{"formula": "rhombohedral BaTiO3", "sg": "R3m", "case": "Mn on Ti's site", "xc": "r²SCAN", "remark": "this charge state isn't settled", "net atomic charge of Mn from Bader analysis, defect charge state +3 [e]": 2.07}
{"formula": "GaAl7N8", "sg": "Cm", "case": "Mn on Ga's site, an ordered alloy", "xc": "r²SCAN", "net atomic charge of Mn from Bader analysis, defect charge state +2 [e]": 1.69, "net atomic charge of Mn from Bader analysis, defect charge state +1 [e]": 1.63, "net atomic charge of Mn from Bader analysis, defect charge state 0 [e]": 1.50, "net atomic charge of Mn from Bader analysis, defect charge state -1 [e]": 1.28}